Simulation summary

When the (001) face of TaGe (tantalum germanide) (No. 198) (thickness t = 5.1 Å) is calculated with r²SCAN, the workfunction is 4.1 eV.
When a sheet of SnZnS₂ (tin zinc sulfide) (No. 8) (1-layer-thick film) is calculated with r2SCAN+D3(BJ)-ATM+SOC (remark: doubtful), the CBM depth below vacuum is 4.0 eV.
We ran PBE0 on HfZrPdS6 (P1) (remark: doubtful: it includes the strain energy of another functional's geometry) and found that its energy of mixing ΔE_mix (reference states: Zr₂PdS₆ and Hf₂PdS₆, both in space group P1̄) is -1.173 meV per atom.
When the (101̄0) face of RhPdO₂ (rhodium palladium oxide) (No. 166) (thickness t = 3.5 Å) is calculated with r²SCAN, the average DOS within approximately ±0.2 eV of the Fermi level is 0.938 states/eV per atom.